DFT results

According to r²SCAN on r²SCAN+rVV10 geometries, the reaction Si-CH3 + HF → Si-F + CH4 of one molecule with one Si-CH3 bond in hydrogenated amorphous silicon carbide (SiC:H) with 42% H (modelled as Si40C44H60) (at one 1.88 Å bond picked for a low transition state, with the attacked Si bonded to 2 C and 2 Si, and the leaving C to 3 H and 1 Si at angles of 108°, 109° and 114° to the bond) (remark: not checked against measurements; the glass is a bond-switching model) has a pre-reactive complex energy relative to the separated reactants (free molecule and empty glass) of -0.09 eV.
At the PBE0-D3(BJ) on r²SCAN+rVV10 geometries level, the reaction Si-O + NH3 → Si-NH2 + H-O of one molecule with one Si-O bond in porous low-k organosilicate glass (SiCOH) with two methyl groups per three Si atoms (simulated as Si₂₇C₁₈O₄₅H₅₄) (at one 1.63 Å bond picked for a low product, with the attacked Si bonded to 3 O and 1 C, and the leaving O to 2 Si at an angle of 138° to the bond) (remark: not checked against measurements; the glass is a bond-switching model) shows a pre-reactive complex energy relative to the separated reactants (free molecule and empty glass) of -0.35 eV.